crystal  space group  system  method  remark  result
BrNdS  P21/c, no. 14  (010) surface, 7.0 Å film  MACE-MPA-0 (machine-learned potential)  -  specific surface energy 0.7 J/m2
FeSbZr  P63mc, no. 186  (11-20) surface, 4.3 Å film  DFT-HSE06  doubtful: it includes the strain energy of another functional's geometry  specific surface energy 1.0 J/m2
AgAuBr6Cs8  Immm, no. 71  -  MS-B86bl  doubtful  electron effective mass m* 0.67 m_0
Cu2Sc2Zn3  C2/m, no. 12  (100) surface, 8.3 Å film  DFT-r2SCAN  -  electronic density of states near the Fermi level (within about 0.2 eV) 0.681 states/eV per atom
Sn2AsTe  R3m  -  PET-MAD-S 1.6 (machine-learned potential)  without LO-TO splitting  highest-frequency Γ mode without LO–TO splitting 163 1/cm
chalcopyrite copper aluminum disulfide  I-42d, no. 122  tungsten at the aluminum position (W_Al), 1 in 8  DFT-PBEsol  -  total spin magnetic moment of the cell 1 μB; maximum spin magnetic moment on a single atom 0.509 μB
LaRhIn2  Cmcm  (001) surface, 7.9 Å film  HISS  doubtful: it includes the strain energy of another functional's geometry  specific surface energy 1.3 J/m2
CdF6NiRb2  Fm-3m, no. 225  neutral interstitial copper atom (Cu_i), 30-atom cell  DFT-PBEsol  not the ground state  total spin magnetic moment of the cell 5 μB; maximum spin magnetic moment on a single atom 1.558 μB